DFT results

We ran rev-vdW-DF2 on the band of the antisymmetric C-H stretch of CH3 bonded to Si (6 modes per cell) at the reacting site after the step O-H* + SiMe3(NMe2) → O-SiMe3* + HNMe2 on hydroxylated m-HfO₂(-111) with 2.3 terminal and 2.3 bridging OH groups per nm² (slab model with a cell area of 1.3 nm²) (remark: not checked against measurements; the product may have lower forms) and found that its IR intensity per cell with the field normal to the surface is 17 km/mol. When the reaction of adsorbed EtCp with adsorbed O to form cyclo[C(CHCH₃)CHCHCHCH]* and OH* on the Ru(10-11) surface is calculated with rev-vdW-DF2 (remark: not checked against measurements), the reaction energy at infinite separation of the adsorbed species is -0.03 eV. We ran r²SCAN on a Zn atom (bonded to 4 O; 3.77 Å from the defect) at an O vacancy (charge 0; the missing O was bonded to 2 In, 1 Ga and 1 Zn; nearest metals In at 1.9 Å, In at 2.2 Å, Ga at 2.4 Å, Zn at 3.0 Å and Zn at 3.4 Å) in a-In–Ga–Zn–O with cation ratio In:Ga:Zn = 2:1:3 (remark: such values missed their lab check; a learned potential made the glass; includes a lasting rearrangement of the glass) and found that its C_Q (e²qQ/h) of ⁶⁷Zn is -32.8 MHz and its EFG asymmetry parameter η is 0.64. We ran ωB97M-V//r2SCAN+rVV10 on the reaction GeH2(g) + H* → GeH3* (insertion in a surface bond) at a surface Ge atom next to Ge on H-covered Si(001)-2×1 (2.36 nm² cell) (remark: not checked against measurements) and found that its precursor-state adsorption energy before reaction (negative = bound) is -0.88 eV and its reaction energy relative to the separated reactants is -2.14 eV. When an N atom (in C6H18N3Ti; bonded to 2 C and Ti; one of 3 alike) of the adsorbed product of the step N-H* + Ti(NMe2)4 → N-Ti(NMe2)3* + HNMe2 on β-Si₃N₄(0001) (6.0 NH₂/nm², 6.0 NH/nm²) (areal coverage of 0.67 per square nanometer) is calculated with r2SCAN+rVV10 (remark: the product may have lower forms), the N–C bond length is 1.44 angstrom, the N–Ti bond length is 1.91 angstrom and the height above the topmost non-hydrogen atom of the adsorbate-free surface is 2.8 angstrom. When gaseous Sn(acac)2 (name: bis(acetylacetonato)tin) is calculated with ωB97M-V//ωB97X-D3(BJ), the C 2p character of the orbital vacated on vertical ionization is 61 %, the O 2p character of the orbital vacated on vertical ionization is 34 % and the root-mean-square radius of the orbital emptied on vertical ionisation is 1.7 angstrom. We ran r2SCAN with semicore states on an O atom (bonded to 2 In and 1 Ga at 1.87 to 2.09 Å) in a-In–Ga–Zn–O with cation ratio In:Ga:Zn = 4:2:3 (quenched structure 4, no defects) (remark: such values missed their lab check; a learned potential made the glass) and found that its ¹⁷O NMR quadrupolar coupling parameter C_Q is 5.04 MHz. When the reaction H(g) → H(surface) on H adsorbed on clean Ge(100)-p(2×2) with tilted dimers, 9.4 atoms/nm² (in-plane supercell area: 1.28 nm2) is calculated with r2SCAN+rVV10 (remark: this method missed its lab check on metals; a rebuilt layer, which a real surface needn't reach), the integral reaction energy at this coverage, averaged from zero coverage is -2.78 eV.